compound, space group, case, method, density of states within about 0.2 eV of the Fermi level [states/eV per atom]
W3S2, I4/mmm, on the lattice of Nb3S2, HSE, 0.535
SrMg2InGe, I4mm, at 1.5 GPa, MS-B86bl, 0.263